Simulation summary

Co at the Σ5 (310)[001] symmetric tilt grain boundary in fcc Cu, substitutional at Cu site, 1.24 solute atoms/nm² by DFT (PBEsol) => μ(Co solute) 1.62 μB